{"compound": "PdNi3Se6", "space_group": "R3", "system": "neutral Ni vacancy (site 3 of 3), 30-atom cell, from the pure elements", "method": "DFT-r2SCAN", "ΔEf [eV]": 1.31}
{"compound": "FeGa5", "space_group": "I4/mcm", "method": "PBEsol+DMFT", "largest screened d-shell local moment in the paramagnetic phase [Bohr magnetons]": 0.709, "max. instantaneous d moment [Bohr magnetons]": 1.821}
{"compound": "Sr3InO", "space_group": "Pm-3m", "method": "vdW-DF3-opt2", "volume per atom [Å^3/atom]": 27.5}
{"compound": "8H-SiC", "space_group": "P63mc", "system": "Ir substituting for Si (site 3 of 4), 4.17% Ir", "method": "DFT (LDA)", "calculated widest band gap in the vicinity of the Fermi level [eV]": 0.416, "calculated highest occupied to lowest unoccupied eigenvalue gap [eV]": 0.000, "measured": "undoped SiC (8H, P63mc): band gap 2.86 eV (indirect, exciton gap)"}
{"compound": "HfNb2TiO8", "space_group": "Imm2", "method": "MACE-MPA-0 (machine-learned potential)", "Voigt–Reuss–Hill shear modulus [GPa]": 70.67, "VRH-averaged elastic modulus E [GPa]": 189.0, "Poisson's ratio νH in the Hill approximation": 0.337, "longitudinal sound speed in the polycrystalline material [km/s]": 6.813, "transverse acoustic velocity vT in polycrystalline form [km/s]": 3.376, "Debye temperature from elastic constants [K]": 492.0}
{"compound": "Sc2Zr2O7", "space_group": "C2/m", "system": "(010) surface plane, 8.9 Å film", "method": "DFT-PBEsol", "electron affinity (EA) [eV]": 2.96}
{"compound": "Zr5TaSb2", "space_group": "C2/c", "system": "neutral Sb-on-Ta antisite, 32-atom cell", "method": "DFT-r2SCAN", "mean outward relaxation of the nearest neighbours around the defect [Å]": 0.052, "maximum host-atom displacement [Å]": 0.064}
{"compound": "ZrTiPt2Se6Te2", "space_group": "Cm", "method": "PET-OMat-S (machine-learned potential)", "remark": "doubtful: it includes the strain energy of another functional's geometry", "E_form [eV per atom]": -0.77}
{"compound": "PtRhNiAl3", "space_group": "I4/mmm", "method": "SevenNet-0 (machine-learned potential)", "bulk modulus B0 [GPa]": 112}
{"compound": "MnNi5Zn6", "space_group": "Immm", "system": "(001) surface plane, 11.3 Å film", "method": "DFT-PBEsol", "E_surf [J m-2]": 1.87}
{"compound": "Cr8Co", "space_group": "I4/mmm", "method": "MACE-MPA-0 (machine-learned potential)", "E_form [eV per atom]": 0.07}
{"compound": "AgNO3", "space_group": "P2_12_12", "system": "(001) surface plane, 5.1 Å film", "method": "DFT-PBEsol", "calculated min. direct gap [eV]": 2.739}
{"compound": "Ce2Pt5RhB2", "space_group": "I4/mmm", "method": "DFT-r2SCAN", "highest spin moment of any atom [Bohr magnetons]": 0.571}
{"compound": "Zr2Ta2WC5", "space_group": "C2/m", "system": "Hf_Zr defect, 1 in 6", "method": "PET-OMat-S (machine-learned potential)", "substitutional energy [eV]": -0.13}
{"compound": "Ta3W4Mo2", "space_group": "P-3m1", "method": "DFT-PBEsol", "elastic constant C33 [GPa]": 423.5, "elastic constant C44 [GPa]": 125.4, "Poisson's ratio νH in the Hill approximation": 0.319, "longitudinal sound speed in the polycrystalline material [km/s]": 5.028, "transverse acoustic velocity vT in polycrystalline form [km/s]": 2.594, "Debye temperature from elastic constants [K]": 342.2}
{"compound": "Ni2AgTe3", "space_group": "P-3m1", "system": "S_Te defect, 1 in 18", "method": "DFT-PBEsol", "near-Fermi-level density of states (DOS, window half-width ≈ 0.4 eV) [states/eV per atom]": 0.404}